## Na2HgBr4 (space group Cmmm), neutral Na vacancy, 28-atom cell
r2SCAN meta-GGA results
net spin moment of the cell: 1 μB
largest spin moment on one atom: 0.093 μB

## rhombohedral MgSc2MoO6 (space group #146), O_i (q = 0) defect, 40-atom supercell
BEEF-vdW results
net spin moment of the cell: 6 μB
largest spin moment on one atom: 1.496 μB

## orthorhombic YSc2InN4 (space group #65), Cd_In defect, 1 of 6 replaced
DFT (PBEsol) results
net spin moment of the cell: 1 μB
largest spin moment on one atom: 0.128 μB

## hexagonal KCuTe (space group #194), Cd_Cu defect, 1 of 8 replaced
DD-RSH-CAM results
remark: doubtful
net spin moment of the cell: 0.000 μB
largest spin moment on one atom: 0.000 μB

## beta-SeO2 (space group Pmc21), Ag substituting for Se (site 2 of 2), 1 in 8
PBEsol0 results
remark: doubtful
net spin moment of the cell: 0.500 μB
largest spin moment on one atom: 0.276 μB

## Tl2ZrCl4Br2 (space group C2/m), S substituting for Br, 1 in 8
r2SCAN meta-GGA results
net spin moment of the cell: 1 μB
largest spin moment on one atom: 0.620 μB

## orthorhombic InGa3AlN5 (space group #44), V_In (q = 0) defect, 50-atom supercell
r2SCAN+rVV10 results
net spin moment of the cell: 3 μB
largest spin moment on one atom: 0.628 μB

## orthorhombic iron(IV) chloride (FeCl4) (space group #65), V_Cl (q = 0) defect (2-fold site), 40-atom supercell
rVV10 results
remark: doubtful
net spin moment of the cell: 0.000 μB
largest spin moment on one atom: 2.860 μB

## trigonal InGaAl4As6 (space group #156), Al_As (q = 0) defect (site 2 of 6), 48-atom supercell
DFT (PBEsol) results
remark: doubtful
net spin moment of the cell: 0.108 μB
largest spin moment on one atom: 0.014 μB

## beta-indium(II) selenide, Al_Se defect, 1 of 16 replaced
HSE06+D3(BJ) results
remark: doubtful
net spin moment of the cell: 1 μB
largest spin moment on one atom: 0.099 μB

## Cd5HgS6 (space group P2), Bi substituting for S (next to 4 Cd), 1 in 12
r2SCAN meta-GGA results
remark: doubtful
net spin moment of the cell: 0.333 μB
largest spin moment on one atom: 0.108 μB

## tetragonal RbKMgCl4 (space group #107), Sb_Mg defect, 1 of 5 replaced
vdW-DF-cx results
net spin moment of the cell: 1 μB
largest spin moment on one atom: 0.689 μB

## titanium(II) chloride (TiCl2), vanadium on the titanium site in a sheet, 1 of 12 replaced
DFT (PBEsol) results
net spin moment of the cell: 1 μB
largest spin moment on one atom: 0.825 μB

## tetragonal Zr3GeO8 (space group #121), P_Ge defect, 1 of 4 replaced
DFT (PBEsol) results
remark: doubtful
net spin moment of the cell: 0.315 μB
largest spin moment on one atom: 0.042 μB

## ThNAt (space group P4/nmm), neutral Th vacancy, 24-atom cell
rVV10 results
remark: doubtful: the moment doesn't fit the electron count, so bands are partly filled on this k-mesh
net spin moment of the cell: 2.665 μB
largest spin moment on one atom: 0.308 μB

## monoclinic ordered In0.375Ga0.625N (space group #6), V_Ga (q = 0) defect (site 4 of 5), 32-atom supercell
PBEsol+D3 results
remark: doubtful: the moment doesn't fit the electron count, so bands are partly filled on this k-mesh
net spin moment of the cell: 2.739 μB
largest spin moment on one atom: 0.621 μB

## chalcopyrite copper thiogallate, Sc_Cu defect, 1 of 10 replaced
r2SCAN+rVV10 results
remark: doubtful
net spin moment of the cell: 1.926 μB

## wurtzite GaN (space group P63mc), Na substituting for Ga, 1 in 18
PBEsol+SOC results
net spin moment of the cell: 1.999 μB
largest spin moment on one atom: 0.259 μB
largest orbital moment on one atom, in size: 0.000 μB

## tetragonal Fr2MgH4 (space group #139), H_i (q = 0) defect, 35-atom supercell
PBEsol+SOC results
net spin moment of the cell: 0.975 μB
largest orbital moment on one atom, in size: 0.007 μB

## ramsdellite-type titanium(IV) oxide, P_O defect (site 1 of 2), 1 of 16 replaced
r2SCAN+D3(BJ)-ATM results
net spin moment of the cell: 1 μB
largest spin moment on one atom: 0.478 μB

## orthorhombic potassium trifluoromanganate (KMnF3) (space group #62), O_F defect (3-fold site), 4.17% O-doped
r2SCAN meta-GGA results
remark: not the ground state
net spin moment of the cell: 39 μB
largest spin moment on one atom: 4.393 μB

## wurtzite gallium monoarsenide, Pd_Ga defect, 1 of 18 replaced
r2SCAN meta-GGA results
remark: doubtful
net spin moment of the cell: 1.074 μB

## orthorhombic BaCaPb (space group #62), Bi_Pb defect, 1 of 8 replaced
DFT (PBEsol) results
remark: doubtful
net spin moment of the cell: 0.220 μB
largest spin moment on one atom: 0.003 μB

## Ti2AgAl3 (space group R-3m), Si substituting for Al, 1 in 12
DFT-LDA results
remark: doubtful
net spin moment of the cell: 0.001 μB

## SrZnO2 (space group P3121), P substituting for O, 1 in 18
DFT (PBEsol) results
net spin moment of the cell: 1 μB

## orthorhombic perovskite lead(II) zirconate (space group #55), Ga_Pb defect (8-fold site), 1 of 8 replaced
DFT (PBEsol) results
net spin moment of the cell: 1 μB
largest spin moment on one atom: 0.180 μB

## rhombohedral ordered ZnS0.75Te0.25 (space group #160), V_Zn (q = 0) defect (site 4 of 4), 32-atom supercell
DFT (PBEsol) results
remark: doubtful
net spin moment of the cell: 0.220 μB
largest spin moment on one atom: 0.056 μB

## tetragonal BaSr2AlO4F (space group #140), Bi_Sr defect, 1 of 8 replaced
DFT (PBEsol) results
net spin moment of the cell: 1 μB
largest spin moment on one atom: 0.202 μB

## tetragonal Cs5CuO2Te (space group #123), Cd_Cu defect, 1 of 4 replaced
HSE06 hybrid DFT results
remark: doubtful
net spin moment of the cell: 1 μB

## trigonal BaSrGa4O8 (space group #162), V_Ga (q = 0) defect, 42-atom supercell
DFT (PBEsol) results
net spin moment of the cell: 3 μB
largest spin moment on one atom: 0.578 μB

## rhombohedral CsRbHCl (space group #160), V_H (q = 0) defect, 28-atom supercell
r2SCAN meta-GGA results
net spin moment of the cell: 1.001 μB
largest spin moment on one atom: 0.019 μB

## tetragonal Rb2MnBr4 (space group #139), Ba_Rb defect, 1 of 8 replaced
DFT (PBEsol) results
remark: doubtful
net spin moment of the cell: 0.030 μB
largest spin moment on one atom: 4.190 μB